Calculated properties

| Formula | Symmetry | Case | Method | Volume [Å3/atom] |
|---|---|---|---|---|
| monoclinic Cr5 Ti1 | C2/m, no. 12 | -2.4% biaxial strain in the (010) plane | HSEsol | 11.3 |
| monoclinic Hf1 In1 Mg2 | C2/m, no. 12 | - | HSE12s | 21.2 |